First-principles data

[r²SCAN] wurtzite ZnO (P63mc), vacancy of O, net spin 1 μB at charge +1 and 0 μB at charge 0 (remark: one charge is never the lowest (negative U); from an extrapolated curve; such barriers missed their lab check, and real ones can be far lower): Marcus barrier for electron capture in charge state +1 = 0.00 eV, classical barrier to hole trapping by the defect in charge state 0, from configuration-coordinate curves = 0.07 eV, Marcus-theory energy barrier to hole capture, initial charge 0 = 0.07 eV
[B2GP-PLYP-D3(BJ)//ωB97X-D3(BJ)] gaseous GaBrI, name: bromoiodogallium (remark: not checked against measurements; probably a little low, as the bonds to iodine come out too short): vertical first electron affinity = 2.39 eV, vertical detachment energy (VDE) of the anion = 3.48 eV
[r²SCAN+rVV10//rev-vdW-DF2] *CHCHCHCHCCHC + *O → *CCHCHCHCCHC + *OH on Ru(10-11) (remark: the same calculation in rev-vdW-DF2 missed its lab check): activation energy relative to the separately adsorbed reactants = 1.44 eV
[optB88-vdW//rev-vdW-DF2] an adlayer of CHC on Co(0001), 0.85 nm² cell (remark: not checked against measurements): integral formation energy per adsorbate at 8.2 nm⁻², CH4(g)/H2(g) references = 3.07 eV
[r²SCAN+rVV10] EtOH adsorbed on fluorinated β-Ga2O3(010), with 2.9 terminal F and 8.7 bridging F per nm², undissociated, 0.73 molecules/nm² (remark: the surface is metastable, as it has a lower form): total Bader charge summed over the adsorbate atoms, net of nuclear charge = 0.12 e, vacuum energy level shift on adsorption = -0.70 eV
[r²SCAN] In-for-Ru substitution in amorphous Ru50Ta50, site-averaged (remark: this method missed its lab check; a learned potential made the glass; only 1 site gave a value; sites were chosen for an easy hop of the host's atom): excess activation energy of vacancy-mediated hopping over Ru's own (hop barrier difference less vacancy binding) = -0.82 eV
[LAK on r²SCAN geometries] a-In–Ga–Zn–O with cation ratio In:Ga:Zn = 1:3:6, H on metal at an O vacancy holding one H (charge -1; with two electrons trapped on metals) (remark: such values missed their lab check, which had only other elements; a learned potential made the glass; some sites may ionize in a larger cell; some sites aren't minima in HSE06; some sites include a lasting rearrangement of the glass; most sites are probably less stable than at charge +1): ²H C_Q magnitude (mean of 12 sites) = 0.069 MHz, min. absolute ²H QCC (C_Q, 12 sites) = 0.029 MHz, maximum magnitude of the ²H quadrupolar coupling constant C_Q over 12 sites = 0.099 MHz, ²H NQCC (C_Q) magnitude scatter (1σ, N = 12 sites) = 0.019 MHz, size of the quadrupole coupling C_Q of ²H (mean over the 4 sites where it's bonded to 1 Ga and 1 Zn) = 0.078 MHz, size of the quadrupole coupling C_Q of ²H (mean over the 3 sites where it's bonded to 1 In and 1 Zn) = 0.068 MHz
[PBE0-D3(BJ)] gas-phase reaction Ru(CH3)Cp(CO)2 → RuCp(CO)2 + CH3 (remark: not checked against measurements): reaction enthalpy at 298 K = 225.6 kJ mol⁻¹, entropy of reaction at 298 K and 1 bar = 165 J/(mol K)
[ωB97M-V//ωB97X-D3(BJ)] the gas-phase reaction Si(CH3)3(N(CH3)2) + Si(NH2)(OSiH3)3 → Si(CH3)3(NH2) + Si(OSiH3)3(N(CH3)2), second reactant: a molecular model of an amino group on oxide; surface modeled: silicon oxynitride (remark: not checked against measurements; part of the path wasn't followed, so the barrier may be higher): enthalpy of activation at 298 K (singlet pathway, from separated reactants) = 77.1 kJ mol⁻¹
[r²SCAN+rVV10] Sr-doped m-HfO2 (P21/c), 9.38 cat% Sr, with 4.69% compensating O vacancies, fully relaxed Hf29Sr3O61 supercell, one special quasi-random structure (remark: not checked against measurements): polycrystalline bulk modulus in the Hill approximation = 200 GPa, G_H = 85 GPa
[ωB97M-V without VV10//ωB97X-D3(BJ)] gaseous GaMe(NH3), name: ammine(methyl)gallium (remark: not checked against measurements): mean static electronic polarisability = 11.0 Å3
[rev-vdW-DF2 on r²SCAN+rVV10 geometries] a-SiO2 (1 OH per 6 Si, Si36O75H6 supercell), reaction Si-OH + HCl → Si-Cl + H2O of one molecule with one Si-OH bond, one typical bond, r(Si–O) = 1.62 Å, CN(attacked Si) = 4 O, CN(leaving O) = 1 H + 1 Si, θ at O = 114° relative to the bond (remark: not checked against measurements; the glass is a bond-switching model): reactant complex energy with respect to the isolated molecule and the empty glass = -0.45 eV
[GGA-PBEsol] Al3Sc(111)/SiO2(0001) coincidence interface (α-quartz, O-terminated), Cu on Sc site, 1 solute per 0.87 nm², 3:4 surface unit cell match, twist angle 30°, SiO2 strain 1.7% and 1.7% (remark: the same calculation in r2SCAN missed its lab check; an idealized interface, with no sites tried inside the SiO2; the partner has distorted; a lower structure may exist; the conductor would break within itself first; the fracture surfaces are metastable; the bare oxygen-rich face may have a lower form): change in ideal work of separation per segregant atom, Rice-Wang thermodynamic model, segregant on the Al3Sc fracture surface (negative if embrittling) = -0.87 eV
[r²SCAN+rVV10] vacuum-separated HfO2 (011) slab containing 8 cation layers and constructed from the monoclinic structure (space group P21/c), ε_xx = ε_yy = -3%, clean slab (remark: not checked against measurements): in-plane stress along the 4.93 Å cell edge in the bulk crystal at the same strain (tensile positive) = -10.32 GPa, σ_yy of the identically strained bulk (in-plane y ⊥ 4.93 Å lattice vector, tensile > 0) = -12.38 GPa, σ_12 magnitude for bulk material strained to match the film (axis 1 along the 4.93 Å cell edge, axis 2 in-plane) = 1.64 GPa, surface stress component parallel to the 4.93 Å lattice vector (positive = tensile) = 0.95 N/m, surface stress perpendicular to the 4.93 Å cell edge (tensile positive) = 6.60 N/m, magnitude of the shear component of the surface stress along the 4.93 Å axis = 1.20 N/m
[HSE06 + Boltzmann transport with a constant mean free path] Li2AgGe (#166), r2SCAN lattice parameters and atomic positions (remark: not checked against measurements): relative resistivity change in a transverse magnetic field (orbital effect, averaged over three axes, B times mean free path of 100 T nm) = 1.6 %, relative resistivity change in a transverse magnetic field (orbital effect, averaged over three axes, B times mean free path of 1000 T nm) = 56 %, longitudinal orbital MR (three-axis average, field × mean free path = 100 T nm) = 1.3 %, longitudinal orbital MR (three-axis average, field × mean free path = 1000 T nm) = 20 %
[r²SCAN] AlN (aluminum nitride) (#186), I2-type BSF on (0001), compressed by 3% perpendicular to the plane, with the work term for that constant stress included, periodic images 48 Å apart (remark: not checked against measurements): calculated decrease in band gap = 0.765 eV, ΔE_VBM (E_VBM minus that of the perfect crystal) = 0.095 eV, conduction band offset relative to the perfect crystal (positive upward) = -0.669 eV